Crystal & Space group & Functional & net spin moment [μB per atom] \\
\hline
TlBaO3 & Imma & r2SCAN & 0.0 \\
Li5Ba & P6/mmm, hexagonal & PBEsol & 0.0 \\
SrOsH8 & Ccce, orthorhombic & r²SCAN+rVV10 & 0.0 \\
Mg4HfAl3B4 & P3m1 & r2SCAN & 0.0 \\
NaVF6 & P312, trigonal & r2SCAN & 0.0 \\
2H-TaSe2 & P63/mmc, hexagonal & r2SCAN & 0.0 \\
orthorhombic SiS2 & Ibam, orthorhombic & vdW-DF-cx & 0.0 \\
Nb3SbS6 & P6322 & r2SCAN & 0.0 \\
LuNiZn4 & P-6m2, hexagonal & r2SCAN & 0.0 \\
PtZrSe4 & P-3m1, trigonal & r²SCAN+rVV10 & 0.0 \\
NiZrS2 & P3m1, trigonal & r2SCAN & 0.0 \\
K2LiCuTe2 & P-4m2, tetragonal & r²SCAN+rVV10 & 0.0 \\
Li2Mg2HfTeSe4 & C2/m, monoclinic & r2SCAN & 0.0 \\
FeRh3 & Pm-3m, cubic & r2SCAN & 0.0 \\
TeSeO4 & Cmc21, orthorhombic & r²SCAN+rVV10 & 0.0 \\
AlPS4 & P-42c & r²SCAN+D4 & 0.0 \\